Calculated properties

gas-phase dissociative ionization e⁻ + Ge(MeCp)2 → Ge(MeCp)⁺ + MeCp + 2 e⁻ by r2SCAN-D4//ωB97X-D3(BJ) (remark: not checked against measurements) -> thermodynamic threshold (T = 0 K) 7.52 eV
the gas-phase ion-pair formation e⁻ + Ru(CO)(tBu-dad) → Ru(tBu-dad)⁻ + CO⁺ + e⁻, tBu-dad: 1,4-di-tert-butyl-1,4-diazabutadiene by r2SCAN-D4//ωB97X-D3(BJ) (remark: not checked against measurements; a ground state's spin is unsure) -> thermodynamic threshold (T = 0 K) 15.98 eV
gas-phase dissociative ionization e⁻ + NbCl5(NHMe2) → NbCl4(NHMe2) + Cl⁺ + 2 e⁻ by r2SCAN-D4//ωB97X-D3(BJ) (remark: not checked against measurements) -> thermodynamic threshold (T = 0 K) 16.16 eV
gas-phase dissociative ionization e⁻ + GeHEt3 → GeHEt2 + C2H5⁺ + 2 e⁻ by CCSD(T)//ωB97X-D3(BJ) (remark: not checked against measurements) -> thermodynamic threshold (T = 0 K) 11.38 eV
the gas-phase ion-pair formation e⁻ + Cr(CO)4(NH3) → Cr(CO)3(NH3)⁻ + CO⁺ + e⁻ by PBE0-D3(BJ)//ωB97X-D3(BJ) (remark: not checked against measurements; the double hybrid and the other functionals disagree) -> thermodynamic threshold (T = 0 K) 14.86 eV
gas-phase dissociative ionization e⁻ + S(OH)(OtBu) → S(OH)⁺ + OtBu + 2 e⁻ by B2GP-PLYP-D3(BJ)//ωB97X-D3(BJ) (remark: not checked against measurements) -> thermodynamic threshold (T = 0 K) 12.14 eV
the gas-phase dissociative ionization e⁻ + CrO2(OH)(OtBu) → CrO2(OH) + OtBu⁺ (rearranged) + 2 e⁻ by B2GP-PLYP-D3(BJ)//ωB97X-D3(BJ) (remark: not checked against measurements; the double hybrid and the other functionals disagree; spin-contaminated) -> thermodynamic threshold (T = 0 K) 11.95 eV
the gas-phase dissociative electron attachment e⁻ + Mo(acac)3 → Mo(acac)2 + acac⁻, acac: acetylacetonato by B2GP-PLYP-D3(BJ)//ωB97X-D3(BJ) (remark: not checked against measurements) -> thermodynamic threshold (T = 0 K) 1.43 eV
gas-phase dissociative ionization e⁻ + GeCl3(NMe2) → GeCl3⁺ + NMe2 + 2 e⁻ by CCSD(T)//ωB97X-D3(BJ) (remark: not checked against measurements) -> thermodynamic threshold (T = 0 K) 11.69 eV
the gas-phase dissociative electron attachment e⁻ + LaEt3 → LaEt2⁻ (rearranged) + C2H5 by r2SCAN-D4//ωB97X-D3(BJ) (remark: not checked against measurements) -> thermodynamic threshold (T = 0 K) 1.95 eV
gas-phase dissociative ionization e⁻ + Nb(iPr)Cl4 → Nb(iPr)Cl3⁺ + Cl + 2 e⁻ by PBE0-D3(BJ)//ωB97X-D3(BJ) (remark: not checked against measurements) -> thermodynamic threshold (T = 0 K) 10.22 eV
gas-phase ion-pair formation e⁻ + LaCp2(SH) → LaCp(SH)⁺ + Cp⁻ + e⁻ by B2GP-PLYP-D3(BJ)//ωB97X-D3(BJ) (remark: not checked against measurements) -> thermodynamic threshold (T = 0 K) 7.82 eV
gas-phase ion-pair formation e⁻ + SbH(iPr)2 → SbH(iPr)⁻ + iPr⁺ + e⁻ by B2GP-PLYP-D3(BJ)//ωB97X-D3(BJ) (remark: not checked against measurements) -> thermodynamic threshold (T = 0 K) 8.36 eV
the gas-phase ion-pair formation e⁻ + ZrCl3(NiPr2) → ZrCl3⁻ + NiPr2⁺ (rearranged) + e⁻ by PBE0-D3(BJ)//ωB97X-D3(BJ) (remark: not checked against measurements; a ground state's spin is unsure) -> thermodynamic threshold (T = 0 K) 7.23 eV
gas-phase ion-pair formation e⁻ + Mo(vtms)(CO)5 → Mo(vtms)(CO)4⁻ + CO⁺ + e⁻, vtms: vinyltrimethylsilane by B2GP-PLYP-D3(BJ)//ωB97X-D3(BJ) (remark: not checked against measurements) -> thermodynamic threshold (T = 0 K) 13.75 eV
gas-phase dissociative electron attachment e⁻ + LaPhCl2 → LaCl2⁻ + Ph by ωB97M-V//ωB97X-D3(BJ) (remark: not checked against measurements) -> thermodynamic threshold (T = 0 K) 2.20 eV
the gas-phase dissociative ionization e⁻ + MoOCl(NMe2) → MoOCl + NMe2⁺ (rearranged) + 2 e⁻ by B2GP-PLYP-D3(BJ)//ωB97X-D3(BJ) (remark: not checked against measurements; a ground state's spin is unsure) -> thermodynamic threshold (T = 0 K) 9.21 eV
the gas-phase ion-pair formation e⁻ + ScCl2(NHtBu) → ScCl2⁻ + NHtBu⁺ (rearranged) + e⁻ by PBE0-D3(BJ)//ωB97X-D3(BJ) (remark: not checked against measurements) -> thermodynamic threshold (T = 0 K) 7.62 eV
gas-phase dissociative ionization e⁻ + Cr(CO)5(SMe2) → Cr(CO)5 + Me2S⁺ + 2 e⁻ by B2GP-PLYP-D3(BJ)//ωB97X-D3(BJ) (remark: not checked against measurements) -> thermodynamic threshold (T = 0 K) 10.28 eV
gas-phase dissociative ionization e⁻ + Ta(NEt)Cl3 → TaCl3 + NEt⁺ (rearranged) + 2 e⁻ by CCSD(T)//ωB97X-D3(BJ) (remark: not checked against measurements; a ground state's spin is unsure) -> thermodynamic threshold (T = 0 K) 13.25 eV
the gas-phase ion-pair formation e⁻ + ZnH(NHtBu) → Zn(NHtBu)⁺ + H⁻ + e⁻ by CCSD(T)//ωB97X-D3(BJ) (remark: not checked against measurements) -> thermodynamic threshold (T = 0 K) 10.09 eV
the gas-phase dissociative electron attachment e⁻ + MgCp(vinyl) → MgCp⁻ + C2H3 by B2GP-PLYP-D3(BJ)//ωB97X-D3(BJ) (remark: not checked against measurements) -> thermodynamic threshold (T = 0 K) 2.14 eV
gas-phase dissociative ionization e⁻ + Co(CO)2(NO)(SMe2) → Co(CO)(NO)(SMe2) + CO⁺ + 2 e⁻ by PBE0-D3(BJ)//ωB97X-D3(BJ) (remark: not checked against measurements) -> thermodynamic threshold (T = 0 K) 15.33 eV
gas-phase electron-impact dissociative ionization e + Cr(CO)4(OH2) → Cr(CO)3(OH2)⁺ + CO + 2e by PBE0-D3(BJ)//ωB97X-D3(BJ) (remark: not checked against measurements; a ground state's spin is unsure) -> thermodynamic threshold (T = 0 K) 7.74 eV